Within r2SCAN+rVV10, Ti$_2$N(210) [P4$_2$/mnm]/IrGe$_4$(0001) [P3$_1$21] is found to have a work of separation of 3.56 J/m², a minimum distance across the interface d$_{min}$ of 2.49 Å and a ΔΦ (Ti$_2$N relative to IrGe$_4$) of -0.557 eV.
Within r2SCAN+rVV10, the Pb(001)/MoC(10−10) interface is found to have a work of separation of 1.54 J/m², a work of adhesion (capped at twice the metal surface energy) of 0.933 J/m², a Young–Dupré contact angle of 0 ° and an interface distance d$_{int}$ of 2.18 Å.